{"compound": "delafossite palladium cobaltate", "measured": "bulk modulus = 224 GPa (delafossite, 3rd-order Birch-Murnaghan fit, high-pressure XRD)", "method": "r2SCAN+U", "modulus of rigidity [GPa]": 97.8, "modulus of elasticity [GPa]": 257, "transverse contraction ratio": 0.31, "ρ_calc [g cm⁻³]": 7.99, "K [GPa]": 220, "universal anisotropy index A^U": 1.2}
{"compound": "Ni4CuAl3", "space_group": "P4/mmm", "method": "DFT-r2SCAN", "Vzz at the Cu nucleus [×10²¹ V/m²]": 0.77, "asymmetry parameter of the electric field gradient at Cu": 0.00, "unsigned quadrupole coupling constant (QCC) of Cu [MHz]": 4.10, "highest NQR transition frequency for Cu [MHz]": 2.05}